Calculated properties

## Ni6SnS2 in No. 107
r²SCAN results
electrons per atom (filled shells, Ni 3d): 8.9
band centre from the Fermi level (filled shells, Ni 3d): -2.07 eV
electrons per atom (filled shells, Sn 5s): 1.4
band centre from the Fermi level (filled shells, Sn 5s): -9.09 eV
electrons per atom (filled shells, Sn 5p): 3.1
band centre from the Fermi level (filled shells, Sn 5p): -4.81 eV

## C8H17N5O5Zn in C2
r2SCAN+rVV10 results
electrons per atom (filled shells, Zn 3d): 10
band centre from the valence band top (filled shells, Zn 3d): -4.50 eV
electrons per atom (filled shells, C 2p): 2.7
band centre from the valence band top (filled shells, C 2p): -4.88 eV
electrons per atom (filled shells, O 2p): 4.9
band centre from the valence band top (filled shells, O 2p): -3.94 eV

## LiSmP4O12 in No. 15
r²SCAN results
electrons per atom (filled shells, Sm 5d): 1.1
band centre from the valence band top (filled shells, Sm 5d): -3.16 eV
electrons per atom (filled shells, P 3p): 1.1
band centre from the valence band top (filled shells, P 3p): -5.36 eV
electrons per atom (filled shells, O 2p): 5.0
band centre from the valence band top (filled shells, O 2p): -2.50 eV

## Ag2Au8In in No. 12
r²SCAN results
electrons per atom (filled shells, Ag 4d): 9.9
band centre from the Fermi level (filled shells, Ag 4d): -4.47 eV
electrons per atom (filled shells, Au 5d): 9.7
band centre from the Fermi level (filled shells, Au 5d): -4.44 eV
electrons per atom (filled shells, In 5s): 1.4
band centre from the Fermi level (filled shells, In 5s): -5.88 eV

## Sr3NiGa2 in No. 62
r²SCAN results
electrons per atom (filled shells, Ni 3d): 9.0
band centre from the Fermi level (filled shells, Ni 3d): -1.68 eV
electrons per atom (filled shells, Ga 4s): 1.6
band centre from the Fermi level (filled shells, Ga 4s): -6.01 eV
electrons per atom (filled shells, Ga 4p): 3.0
band centre from the Fermi level (filled shells, Ga 4p): -1.42 eV

## Zr3Ni3Ga8 in No. 12
r²SCAN results
electrons per atom (filled shells, Ga 4p): 2.3
band centre from the Fermi level (filled shells, Ga 4p): -3.93 eV

## AgAuSn4 in No. 119
r²SCAN results
electrons per atom (filled shells, Ag 4d): 9.8
band centre from the Fermi level (filled shells, Ag 4d): -5.28 eV
electrons per atom (filled shells, Au 5d): 9.6
band centre from the Fermi level (filled shells, Au 5d): -4.90 eV
electrons per atom (filled shells, Sn 5s): 1.6
band centre from the Fermi level (filled shells, Sn 5s): -6.93 eV

## BiF3 in Pnma
r²SCAN results
electrons per atom (filled shells, Bi 6s): 1.9
band centre from the valence band top (filled shells, Bi 6s): -6.97 eV
electrons per atom (filled shells, Bi 6p): 0.9
band centre from the valence band top (filled shells, Bi 6p): -3.96 eV
electrons per atom (filled shells, F 2p): 5.6
band centre from the valence band top (filled shells, F 2p): -2.57 eV

## Sr2CdUO6 in No. 14
r²SCAN results
electrons per atom (filled shells, Cd 4d): 9.9
band centre from the valence band top (filled shells, Cd 4d): -6.45 eV
electrons per atom (filled shells, U 6d): 1.8
band centre from the valence band top (filled shells, U 6d): -3.11 eV
electrons per atom (filled shells, U 5f): 2.5
band centre from the valence band top (filled shells, U 5f): -1.85 eV

## Pd2Au2In3 in No. 65
r²SCAN results
electrons per atom (filled shells, In 5p): 2.2
band centre from the Fermi level (filled shells, In 5p): -4.08 eV

## C11H4Cl2F3N5O3S4 in P-1
r2SCAN+rVV10 results
electrons per atom (filled shells, F 2p): 5.1
band centre from the valence band top (filled shells, F 2p): -6.79 eV

## SrLaGe2 in Pmc21
r²SCAN results
electrons per atom (filled shells, Ge 4p): 3.1
band centre from the Fermi level (filled shells, Ge 4p): -2.41 eV